Computed values

Zr3Se4S2, nanosheet | GGA-PBE | valence band maximum below the vacuum level: 5.7 eV
Li4AlGa3O8 (space group P1) | HSE06@PBE | calculated bandgap: 5.5 eV
MnFe4 (space group R-3m) | MEAM (force field) | atomic volume: 12 Å³/atom
ordered Sn0.1Si0.9 (space group #44) | PET-OMAD-S (machine-learned potential) | E_f: 0.0 eV atom⁻¹